Relaxed structures from a DFT study of a Ga vacancy near the interface of SiO2 on the polar faces of GaN

They can include metastable forms and reference structures, such as a clean host or a free molecule. Learned potentials proposed many of the starting structures, and made any amorphous part.

A periodic cell (Ga78H6N75O73Si33, net moment 1 μB), relaxed in r2SCAN:
265
Lattice="11.4786 0 0 -0.4415 11.4701 0 0.483 -0.349 25.1699" pbc="T T T"
N 2.283 8.853 0.426
N 8.436 7.207 0.502
N 4.567 11.112 0.602
N 9.353 4.187 0.691
N 6.223 4.883 0.737
N 3.197 5.735 0.706
N 0.094 6.485 0.701
N 5.388 8.009 0.68
N 1.864 0.466 0.83
N 0.981 3.47 0.836
N 10.686 9.565 0.815
N 7.695 10.351 0.834
N 10.287 1.192 0.9
N 7.167 1.925 0.887
N 4.078 2.721 0.957
Ga 10.228 7.736 1.245
Ga 4.049 9.344 1.218
Ga 3.689 0.882 1.349
Ga 11.096 4.743 1.349
Ga 7.986 5.438 1.26
Ga 1.855 7.065 1.254
Ga 7.173 8.546 1.321
Ga 1.006 10.093 1.303
Ga 6.732 0.113 1.379
Ga 8.945 2.434 1.424
Ga 2.733 3.998 1.427
Ga 4.969 6.204 1.366
Ga 0.539 1.704 1.49
Ga 5.848 3.186 1.513
Ga 9.428 10.889 1.483
N 8.021 5.502 3.249
N 1.864 7.045 3.238
N 10.216 7.769 3.232
N 4.061 9.314 3.22
N 6.716 0.119 3.337
N 3.64 0.885 3.329
N 11.114 4.721 3.307
N 4.948 6.258 3.306
N 7.155 8.536 3.272
N 0.992 10.067 3.265
N 0.55 1.672 3.41
N 8.911 2.438 3.376
N 5.825 3.189 3.426
N 2.728 3.975 3.359
N 9.383 10.841 3.407
Ga 9.338 4.243 3.942
Ga 3.178 5.767 3.943
Ga 0.087 6.52 3.895
Ga 8.471 7.266 3.937
Ga 5.384 8.047 3.928
Ga 2.314 8.811 3.925
Ga 10.714 9.532 3.925
Ga 1.874 0.368 3.966
Ga 10.25 1.17 4.004
Ga 7.147 1.899 3.998
Ga 4.041 2.676 3.997
Ga 0.963 3.469 3.989
Ga 6.274 4.995 3.967
Ga 7.598 10.313 3.962
Ga 4.51 11.078 3.959
N 1.847 0.362 5.926
N 10.235 1.159 5.949
N 7.118 1.913 5.935
N 4.022 2.682 5.948
N 0.95 3.443 5.922
N 9.325 4.248 5.888
N 6.252 4.996 5.908
N 3.185 5.748 5.888
N 0.092 6.512 5.868
N 8.465 7.287 5.906
N 5.399 8.046 5.904
N 2.312 8.816 5.888
N 10.719 9.537 5.871
N 7.595 10.324 5.918
N 4.51 11.087 5.925
Ga 8.885 2.457 6.501
Ga 5.798 3.216 6.545
Ga 11.103 4.722 6.511
Ga 1.872 7.025 6.508
Ga 10.243 7.783 6.536
Ga 9.39 10.798 6.496
Ga 6.72 0.127 6.572
Ga 3.605 0.88 6.558
Ga 0.539 1.653 6.558
Ga 2.698 3.984 6.561
Ga 7.999 5.509 6.56
Ga 4.937 6.265 6.574
Ga 7.153 8.563 6.598
Ga 4.074 9.303 6.569
Ga 0.971 10.054 6.582
N 8.854 2.465 8.424
N 11.088 4.691 8.449
N 1.896 7.019 8.436
N 9.445 10.773 8.425
N 6.743 0.144 8.549
N 3.584 0.873 8.515
N 0.516 1.62 8.532
N 5.759 3.23 8.493
N 2.639 3.979 8.506
N 7.96 5.511 8.511
N 4.932 6.261 8.524
N 10.244 7.779 8.494
N 4.088 9.309 8.523
N 7.182 8.612 8.598
N 0.961 10.042 8.568
Ga 10.164 1.135 8.947
Ga 0.13 6.483 8.997
Ga 7.096 1.983 9.112
Ga 3.974 2.705 9.069
Ga 9.307 4.238 9.078
Ga 2.314 8.768 9.15
Ga 4.511 11.105 9.116
Ga 1.835 0.348 9.217
Ga 0.888 3.408 9.181
Ga 6.202 4.987 9.234
Ga 3.168 5.739 9.204
Ga 8.472 7.278 9.156
Ga 5.418 8.017 9.247
Ga 7.728 10.414 9.187
Ga 10.694 9.515 9.26
N 9.74 0.974 10.803
N 0.24 6.387 10.859
N 3.865 2.705 10.964
N 9.274 4.228 11.005
N 8.321 11.226 11.033
N 6.997 2.072 11.061
N 3.152 5.648 11.138
N 8.655 7.046 11.06
N 2.349 8.76 11.092
N 4.542 11.133 11.106
N 0.697 3.225 11.19
N 6.137 4.953 11.246
N 5.356 7.971 11.15
N 1.802 0.314 11.255
N 10.755 9.345 11.396
Ga 4.143 9.295 11.484
Ga 6.822 0.28 11.646
Ga 8.781 2.49 11.612
Ga 11.032 4.735 11.594
Ga 3.65 0.968 11.671
Ga 0.171 1.332 11.687
Ga 5.58 3.16 11.744
Ga 10.408 7.456 11.718
Ga 2.56 3.891 11.808
Ga 7.912 5.426 11.798
Ga 1.886 6.947 11.791
Ga 4.876 6.3 11.94
Ga 1.088 9.944 11.939
Ga 9.37 10.289 12.364
O 10.644 5.967 13.065
O 10.844 0.33 13.199
O 4.91 2.114 13.232
O 6.736 -0.164 13.345
H 2.46 3.81 13.334
H 1.629 6.995 13.298
O 9.213 2.366 13.363
O 8.184 5.291 13.573
O 8.265 9.552 13.623
O 1.55 9.851 13.686
O 4.877 6.406 13.78
Si 9.886 1.226 14.267
Si 9.589 5.615 14.266
Si 7.3 10.631 14.396
Si 5.023 2.456 14.832
O 6.128 3.66 14.93
O 3.23 8.107 14.903
O 8.817 0.255 14.968
Si 2.461 9.527 14.963
O 3.644 10.649 14.999
Si 4.033 6.718 15.115
O 10.135 4.4 15.151
O 9.599 6.946 15.201
O 2.931 5.531 15.314
O 10.815 1.865 15.405
O 3.574 2.937 15.375
O 6.252 10.25 15.592
O 5.536 1.203 15.713
O 1.056 3.713 15.776
Si 10.993 3.356 16.018
Si 2.607 4.096 15.964
Si 4.883 11.077 15.954
O 7.457 5.849 16.059
Si 6.854 4.327 16.216
O 1.587 9.584 16.313
Si 8.583 6.984 16.449
O 4.884 6.835 16.538
O 8.223 8.548 16.724
O 7.972 3.299 16.764
O 10.534 9.895 16.875
O 5.704 4.489 17.352
O 2.795 4.182 17.541
Si 0.537 9.604 17.515
Si 9.067 9.671 17.548
O 4.456 10.796 17.489
O 10.433 3.361 17.553
O 8.142 10.984 17.755
Si 5.362 5.998 17.868
O 9.225 6.485 17.853
Si 8.894 3.224 18.105
O 0.559 8.173 18.3
O 0.961 10.801 18.541
O 6.706 6.499 18.676
O 8.661 1.844 18.898
Si 2.867 4.929 18.948
Si 4.974 -0.156 19.026
O 4.166 5.909 18.951
Si 8.08 0.348 19.07
O 8.428 4.406 19.124
Si 8.23 6.016 19.058
O 9.459 9.225 19.06
O 6.492 0.34 19.249
O 4.042 1.165 19.227
O 1.556 5.838 19.221
Si 1.049 7.328 19.6
O 3.022 3.701 19.968
O 4.098 10.068 19.997
Si 1.264 -0.089 20.056
O 1.699 1.462 20.22
Si 3.197 2.124 20.245
O 2.303 8.119 20.235
Si 9.521 10.134 20.411
O 8.229 11.098 20.406
O 8.675 6.683 20.451
O 10.775 11.144 20.513
O 11.302 7.135 20.667
Si 2.932 9.43 20.945
O 1.78 10.56 21.062
Si 9.845 7.387 21.319
O 9.596 8.977 21.521
O 4.009 2.173 21.635
O 5.344 0.013 22.337
O 3.266 8.954 22.473
Si 4.839 1.458 22.799
O 9.687 6.754 22.832
O 5.737 8.946 23.399
O 4.905 4.453 23.499
O 11.055 4.574 23.534
O 2.313 5.032 23.544
O 1.133 7.637 23.48
O 6.047 2.222 23.575
O 9.755 2.223 23.609
O 8.351 4.415 23.618
O 6.971 6.556 23.642
O 1.1 1.185 23.713
O 7.771 -0.253 23.799
O 4.269 6.897 23.784
O 8.318 8.631 23.808
Si 2.287 8.702 23.764
Ga 5.586 10.68 23.788
O 9.896 10.651 23.821
O 3.678 1.035 23.924
Ga 0.75 5.893 23.91
Si 8.526 7.046 23.928
O 1.62 10.194 23.858
Si 9.775 3.763 24.036
Ga 6.592 3.995 23.958
Ga 10.836 0.892 24.095
Si 3.762 5.371 24.078
Si 5.727 7.545 24.078
Si 2.294 0.276 24.237
Si 8.429 10.162 24.234
H 7.615 1.543 25.031
H 1.474 3.067 24.982
H 11.112 9.337 24.968
H 4.636 2.393 25.111

A periodic cell (Ga78H6N75O73Si33, charge -1, net moment 2 μB), relaxed in r2SCAN:
265
Lattice="11.4786 0 0 -0.4415 11.4701 0 0.483 -0.349 25.1699" pbc="T T T"
N 2.287 8.842 0.421
N 8.442 7.192 0.499
N 4.573 11.102 0.606
N 9.359 4.173 0.69
N 6.231 4.867 0.739
N 3.203 5.722 0.706
N 0.098 6.471 0.703
N 5.393 7.995 0.68
N 1.867 0.455 0.825
N 0.984 3.458 0.84
N 10.688 9.553 0.814
N 7.697 10.341 0.837
N 10.29 1.179 0.9
N 7.174 1.912 0.894
N 4.087 2.709 0.958
Ga 4.052 9.332 1.218
Ga 7.995 5.422 1.27
Ga 1.859 7.053 1.259
Ga 10.233 7.724 1.251
Ga 7.179 8.534 1.326
Ga 1.008 10.082 1.306
Ga 6.738 0.102 1.396
Ga 3.691 0.871 1.354
Ga 8.953 2.422 1.436
Ga 2.738 3.983 1.432
Ga 11.099 4.729 1.363
Ga 4.977 6.187 1.37
Ga 0.542 1.691 1.497
Ga 5.857 3.172 1.526
Ga 9.431 10.877 1.491
N 1.866 7.028 3.235
N 10.22 7.753 3.232
N 4.059 9.298 3.21
N 6.722 0.106 3.349
N 3.641 0.873 3.324
N 11.111 4.7 3.317
N 8.031 5.475 3.255
N 4.957 6.237 3.305
N 7.161 8.517 3.275
N 0.991 10.054 3.263
N 0.551 1.655 3.411
N 8.92 2.419 3.381
N 5.838 3.172 3.436
N 2.733 3.958 3.36
N 9.385 10.826 3.409
Ga 3.184 5.751 3.944
Ga 0.088 6.5 3.905
Ga 8.477 7.24 3.942
Ga 5.381 8.031 3.924
Ga 2.312 8.798 3.927
Ga 10.712 9.518 3.938
Ga 1.875 0.355 3.975
Ga 10.254 1.152 4.026
Ga 7.165 1.888 4.026
Ga 4.051 2.661 4.003
Ga 0.967 3.449 4.002
Ga 9.34 4.213 3.981
Ga 6.285 4.98 3.986
Ga 7.605 10.296 3.98
Ga 4.507 11.062 3.957
N 1.847 0.348 5.925
N 4.039 2.667 5.945
N 0.957 3.421 5.927
N 9.324 4.196 5.93
N 6.27 4.983 5.923
N 3.192 5.734 5.88
N 0.09 6.486 5.868
N 8.47 7.248 5.9
N 5.384 8.029 5.887
N 2.304 8.801 5.879
N 10.71 9.52 5.878
N 7.596 10.301 5.931
N 4.497 11.069 5.908
N 10.244 1.131 5.959
N 7.147 1.901 5.96
Ga 11.104 4.691 6.529
Ga 1.872 7.008 6.501
Ga 10.24 7.761 6.546
Ga 9.396 10.789 6.545
Ga 6.701 0.113 6.557
Ga 3.604 0.869 6.561
Ga 0.534 1.632 6.594
Ga 8.92 2.396 6.607
Ga 5.817 3.201 6.564
Ga 2.71 3.968 6.557
Ga 8.018 5.48 6.609
Ga 4.944 6.249 6.578
Ga 7.146 8.516 6.576
Ga 4.063 9.288 6.572
Ga 0.962 10.042 6.59
N 1.897 7.007 8.419
N 6.69 0.13 8.507
N 3.589 0.876 8.508
N 0.534 1.608 8.544
N 5.789 3.22 8.502
N 2.669 3.981 8.487
N 11.086 4.653 8.457
N 4.947 6.249 8.519
N 10.244 7.744 8.487
N 7.152 8.53 8.543
N 4.056 9.297 8.522
N 9.418 10.744 8.466
N 8.908 2.361 8.552
N 7.999 5.48 8.568
N 0.936 10.04 8.558
Ga 0.135 6.448 8.979
Ga 7.627 10.334 9.044
Ga 3.995 2.705 9.071
Ga 4.482 11.092 9.123
Ga 1.847 0.339 9.226
Ga 10.236 1.03 9.249
Ga 7.097 1.941 9.151
Ga 0.928 3.409 9.18
Ga 9.326 4.167 9.154
Ga 3.182 5.742 9.193
Ga 8.49 7.264 9.217
Ga 2.268 8.761 9.151
Ga 6.221 4.98 9.252
Ga 5.391 8.011 9.254
Ga 10.675 9.482 9.286
N 0.287 6.324 10.829
N 9.202 0.504 10.933
N 7.872 10.894 10.938
N 3.894 2.739 10.96
N 6.936 2.02 11.081
N 9.275 4.152 11.085
N 3.214 5.718 11.116
N 2.22 8.788 11.091
N 4.448 11.115 11.126
N 1.858 0.333 11.229
N 0.872 3.372 11.164
N 8.611 7.324 11.169
N 5.321 8.047 11.156
N 6.183 4.993 11.255
N 10.621 9.316 11.35
Ga 4.011 9.283 11.475
Ga 11.055 4.702 11.599
Ga 10.488 7.393 11.647
Ga 6.641 0.218 11.69
Ga 3.633 1.008 11.678
Ga 0.381 1.535 11.66
Ga 8.709 2.372 11.74
Ga 5.598 3.19 11.752
Ga 2.645 3.986 11.808
Ga 7.969 5.531 11.787
Ga 1.891 6.955 11.774
Ga 4.911 6.351 11.932
Ga 8.593 9.232 11.885
Ga 0.923 10.015 11.956
O 10.682 5.954 13.06
O 11.229 0.802 13.207
O 4.878 2.147 13.241
H 2.598 3.913 13.336
H 1.641 6.961 13.283
O 6.86 0.12 13.434
O 9.066 2.281 13.492
O 7.799 9.286 13.506
O 8.199 5.359 13.569
O 1.552 9.879 13.662
O 4.842 6.386 13.78
Si 10.009 1.194 14.224
Si 9.614 5.636 14.257
Si 7.326 10.615 14.325
O 9.154 -0.095 14.74
Si 5.003 2.497 14.834
O 6.113 3.701 14.921
O 3.212 8.126 14.865
Si 2.472 9.561 14.928
O 3.686 10.656 14.958
O 10.127 4.411 15.143
Si 3.992 6.729 15.099
O 9.63 6.961 15.206
O 2.871 5.564 15.341
O 3.56 2.983 15.388
O 10.635 1.85 15.569
O 6.305 10.352 15.59
O 5.495 1.257 15.745
O 1.017 3.663 15.76
Si 4.905 11.119 15.93
Si 10.94 3.356 16.044
Si 2.552 4.111 15.96
O 7.438 5.908 16.047
Si 6.84 4.38 16.197
O 1.633 9.628 16.306
Si 8.584 7.026 16.427
O 4.846 6.871 16.523
O 8.252 8.6 16.69
O 7.956 3.362 16.766
O 10.58 9.922 16.865
O 5.688 4.536 17.335
O 2.718 4.198 17.544
Si 0.577 9.622 17.501
Si 9.101 9.723 17.509
O 4.458 10.801 17.461
O 10.411 3.473 17.594
O 8.197 11.053 17.719
Si 5.332 6.04 17.848
O 9.191 6.528 17.85
Si 8.869 3.292 18.112
O 0.588 8.18 18.273
O 1 10.801 18.55
O 6.666 6.557 18.666
O 8.635 1.904 18.892
Si 2.848 4.941 18.946
O 4.135 5.934 18.929
Si 4.986 -0.155 18.995
Si 8.098 0.39 19.036
Si 8.188 6.07 19.049
O 9.467 9.267 19.032
O 8.374 4.46 19.136
O 6.509 0.329 19.213
O 4.064 1.173 19.213
O 1.542 5.846 19.264
Si 1.043 7.349 19.595
O 3.054 3.712 19.96
O 4.105 10.076 19.981
Si 1.289 -0.075 20.055
O 1.72 1.479 20.207
Si 3.221 2.133 20.231
O 2.29 8.146 20.237
O 8.638 6.737 20.441
Si 9.529 10.167 20.386
O 8.252 11.15 20.376
O 10.8 11.156 20.51
O 11.277 7.179 20.644
Si 2.943 9.446 20.942
O 1.807 10.592 21.076
Si 9.822 7.422 21.304
O 9.573 9.013 21.505
O 4.03 2.169 21.625
O 5.347 0 22.344
O 3.275 8.952 22.467
Si 4.844 1.449 22.796
O 9.68 6.767 22.811
O 5.737 8.938 23.407
O 4.912 4.442 23.501
O 11.05 4.58 23.529
O 2.319 5.018 23.546
O 1.146 7.625 23.473
O 6.054 2.21 23.573
O 9.768 2.218 23.602
O 8.355 4.405 23.616
O 6.974 6.547 23.64
O 1.101 1.173 23.709
O 7.777 -0.262 23.796
O 4.273 6.886 23.782
O 8.319 8.623 23.812
Si 2.297 8.694 23.76
O 9.899 10.642 23.825
Ga 5.591 10.673 23.798
O 3.677 1.034 23.916
Ga 0.758 5.884 23.916
Si 8.529 7.038 23.925
O 1.626 10.184 23.854
Si 9.78 3.756 24.037
Ga 6.598 3.982 23.965
Ga 10.839 0.883 24.101
Si 3.768 5.359 24.081
Si 5.731 7.534 24.081
Si 2.296 0.266 24.234
Si 8.432 10.155 24.239
H 7.623 1.527 25.038
H 1.476 3.056 24.987
H 11.113 9.326 24.968
H 4.648 2.383 25.113

A periodic cell (Ga78H6N75O73Si33, charge -3), relaxed in r2SCAN:
265
Lattice="11.4786 0 0 -0.4415 11.4701 0 0.483 -0.349 25.1699" pbc="T T T"
N 2.289 8.848 0.409
N 8.447 7.202 0.484
N 4.576 11.109 0.587
N 9.365 4.182 0.666
N 6.236 4.876 0.718
N 3.207 5.728 0.693
N 0.104 6.479 0.689
N 5.397 8.004 0.666
N 1.872 0.461 0.815
N 0.992 3.466 0.824
N 10.695 9.561 0.796
N 7.703 10.352 0.816
N 10.297 1.188 0.878
N 7.179 1.921 0.871
N 4.09 2.718 0.94
Ga 4.055 9.34 1.217
Ga 8 5.43 1.262
Ga 1.864 7.058 1.263
Ga 10.241 7.734 1.251
Ga 7.183 8.544 1.322
Ga 1.012 10.087 1.311
Ga 6.742 0.111 1.386
Ga 3.697 0.88 1.352
Ga 8.959 2.43 1.426
Ga 2.744 3.991 1.432
Ga 11.105 4.737 1.355
Ga 4.981 6.194 1.366
Ga 0.547 1.7 1.492
Ga 5.86 3.181 1.512
Ga 9.438 10.885 1.481
N 8.036 5.481 3.23
N 1.876 7.035 3.228
N 10.23 7.763 3.217
N 4.065 9.304 3.194
N 6.728 0.11 3.324
N 3.653 0.88 3.309
N 2.742 3.966 3.35
N 11.123 4.713 3.295
N 4.963 6.241 3.291
N 7.167 8.523 3.256
N 0.999 10.059 3.256
N 0.56 1.665 3.395
N 8.93 2.427 3.358
N 5.842 3.182 3.412
N 9.395 10.833 3.386
Ga 0.095 6.51 3.914
Ga 8.488 7.245 3.936
Ga 5.388 8.035 3.923
Ga 2.322 8.804 3.937
Ga 1.886 0.364 3.975
Ga 10.263 1.156 4.026
Ga 7.168 1.894 4.005
Ga 4.06 2.667 4.009
Ga 0.974 3.46 4.001
Ga 9.352 4.226 3.967
Ga 6.293 4.985 3.987
Ga 3.192 5.757 3.957
Ga 10.717 9.529 3.951
Ga 7.615 10.304 3.975
Ga 4.516 11.066 3.96
N 1.864 0.358 5.902
N 10.255 1.139 5.941
N 7.147 1.904 5.915
N 4.049 2.67 5.938
N 0.968 3.438 5.91
N 9.343 4.22 5.894
N 6.277 4.983 5.915
N 3.202 5.739 5.884
N 0.1 6.499 5.862
N 8.486 7.247 5.87
N 5.391 8.025 5.868
N 2.322 8.807 5.877
N 10.717 9.534 5.876
N 7.607 10.301 5.902
N 4.509 11.066 5.895
Ga 11.118 4.704 6.55
Ga 1.877 7.017 6.519
Ga 6.721 0.116 6.56
Ga 3.618 0.866 6.576
Ga 0.554 1.646 6.59
Ga 8.916 2.422 6.559
Ga 5.832 3.194 6.574
Ga 2.716 3.967 6.576
Ga 8.031 5.484 6.61
Ga 4.958 6.251 6.594
Ga 10.243 7.775 6.565
Ga 7.162 8.514 6.562
Ga 4.087 9.29 6.588
Ga 0.977 10.056 6.601
Ga 9.39 10.797 6.58
N 1.9 7.015 8.428
N 6.714 0.138 8.468
N 3.61 0.868 8.505
N 0.567 1.631 8.503
N 8.888 2.419 8.453
N 5.807 3.206 8.501
N 2.682 3.976 8.495
N 11.108 4.672 8.465
N 8.005 5.469 8.549
N 4.958 6.243 8.537
N 10.235 7.767 8.486
N 7.169 8.49 8.477
N 4.106 9.286 8.536
N 0.975 10.056 8.536
N 9.401 10.775 8.486
Ga 0.122 6.484 9.018
Ga 10.227 1.115 9.139
Ga 7.145 1.918 9.147
Ga 4.014 2.696 9.079
Ga 4.534 11.103 9.148
Ga 1.845 0.359 9.237
Ga 0.929 3.402 9.234
Ga 9.342 4.169 9.165
Ga 3.18 5.738 9.195
Ga 8.489 7.254 9.212
Ga 5.455 8.004 9.239
Ga 2.296 8.776 9.16
Ga 7.626 10.306 9.156
Ga 6.24 4.955 9.265
Ga 10.688 9.536 9.344
N 10.205 1.251 10.937
N 0.216 6.413 10.866
N 3.954 2.72 10.963
N 7.404 10.259 10.951
N 7.095 1.946 11.074
N 9.307 4.201 11.083
N 3.202 5.719 11.108
N 2.387 8.756 11.083
N 4.472 11.135 11.13
N 1.862 0.354 11.23
N 0.9 3.384 11.205
N 8.497 7.234 11.177
N 5.459 7.974 11.245
N 10.877 9.325 11.227
N 6.192 4.921 11.268
Ga 4.135 9.303 11.476
Ga 3.634 0.982 11.646
Ga 11.08 4.759 11.611
Ga 10.364 7.575 11.638
Ga 6.8 0.124 11.66
Ga 8.922 2.345 11.693
Ga 5.697 3.075 11.742
Ga 0.334 1.479 11.806
Ga 2.665 3.959 11.802
Ga 8.001 5.435 11.79
Ga 1.862 6.974 11.761
Ga 7.308 8.659 11.86
Ga 1.027 9.988 11.886
Ga 4.884 6.234 11.951
O 10.66 5.975 13.085
O 4.909 2.148 13.257
H 2.707 3.942 13.332
H 1.68 6.952 13.28
O 6.771 0.015 13.447
O 11.42 0.943 13.524
O 9.023 2.157 13.5
O 8.176 5.339 13.6
O 1.611 9.853 13.622
O 7.411 9.023 13.667
O 4.766 6.331 13.8
Si 9.986 1.111 14.268
Si 9.606 5.615 14.261
Si 7.245 10.499 14.321
O 8.712 11.194 14.627
Si 4.98 2.501 14.836
O 3.176 8.097 14.933
Si 2.475 9.554 14.916
O 6.067 3.722 14.959
O 3.697 10.633 14.975
Si 3.913 6.677 15.114
O 10.113 4.383 15.157
O 9.605 6.923 15.248
O 3.522 2.966 15.388
O 2.769 5.528 15.37
O 10.38 1.791 15.724
O 6.308 10.408 15.695
O 5.449 1.28 15.786
O 0.954 3.522 15.79
Si 4.891 11.139 15.948
Si 2.471 4.05 15.955
Si 10.851 3.286 16.069
O 7.37 5.922 16.087
Si 6.802 4.384 16.225
O 1.604 9.659 16.284
Si 8.54 7.022 16.435
O 4.776 6.805 16.541
O 8.223 8.6 16.705
O 7.927 3.38 16.798
O 10.553 9.935 16.865
O 5.667 4.505 17.393
O 2.656 4.154 17.548
Si 0.556 9.639 17.475
Si 9.072 9.734 17.497
O 4.396 10.815 17.476
O 10.375 3.504 17.641
O 8.187 11.072 17.73
Si 5.282 6.009 17.87
O 9.128 6.532 17.875
Si 8.834 3.307 18.141
O 0.572 8.197 18.258
O 0.975 10.809 18.544
O 6.599 6.552 18.708
O 8.591 1.917 18.925
Si 2.786 4.919 18.933
O 4.077 5.904 18.946
Si 4.951 -0.15 18.998
Si 8.068 0.397 19.038
O 9.438 9.272 19.025
Si 8.129 6.074 19.068
O 6.478 0.324 19.219
O 4.036 1.181 19.233
O 8.325 4.465 19.177
O 1.487 5.841 19.24
Si 1.011 7.35 19.571
O 2.984 3.709 19.976
O 4.071 10.079 19.988
Si 1.258 -0.084 20.051
O 1.694 1.465 20.234
Si 3.187 2.135 20.244
O 2.267 8.125 20.23
Si 9.497 10.172 20.375
O 8.217 11.15 20.381
O 8.59 6.751 20.457
O 10.764 11.166 20.499
O 11.242 7.188 20.62
Si 2.911 9.432 20.934
O 1.759 10.56 21.07
Si 9.794 7.432 21.293
O 9.554 9.022 21.498
O 4.014 2.184 21.629
O 5.346 0.009 22.333
O 3.263 8.946 22.455
Si 4.843 1.457 22.787
O 9.677 6.779 22.802
O 5.734 8.943 23.387
O 4.912 4.45 23.486
O 11.05 4.595 23.504
O 2.323 5.032 23.53
O 1.14 7.634 23.462
O 6.056 2.221 23.551
O 9.786 2.228 23.572
O 8.356 4.4 23.588
O 6.978 6.557 23.628
O 1.109 1.175 23.69
O 7.776 -0.257 23.771
O 4.278 6.891 23.768
O 8.315 8.635 23.795
Si 2.294 8.698 23.759
O 1.631 10.192 23.841
Ga 5.59 10.678 23.789
O 9.898 10.654 23.799
O 3.68 1.038 23.908
Ga 0.759 5.892 23.912
Si 8.531 7.052 23.92
Si 9.785 3.764 24.019
Ga 6.6 3.992 23.956
Ga 10.847 0.891 24.09
Si 3.77 5.367 24.074
Si 5.734 7.544 24.072
Si 2.301 0.271 24.23
Si 8.435 10.166 24.224
H 7.628 1.535 25.017
H 1.487 3.064 24.971
H 11.125 9.331 24.951
H 4.644 2.392 25.096
